Computed values

Q: What does PBEsol ΔSCF on HSE06 geometries give for a Si atom (bonded to 1 H at 1.47 Å, 2 O at 1.61 to 1.62 Å and 1 N at 1.72 Å; 1.9 Å from the defect's centre; 4.6 Å into the amorphous Si4O5N2 from the other interface) at an O vacancy (charge +1; spin moment 1 μB; 4.7 Å into the amorphous Si4O5N2 from the interface) in a stack of Si4O5N2/Si(001) interface (remark: atoms' shifts narrowly missed their lab check; one small model of the interface; the mean of any spin-split line; atoms move off their sites; a bond of the stack has broken; the frozen core made Si's shifts 12% too large in test molecules; includes this model's interface dipole)?
A: The Si 2p core-level shift relative to the mean binding energy inside defect-free Si is 3.09 eV.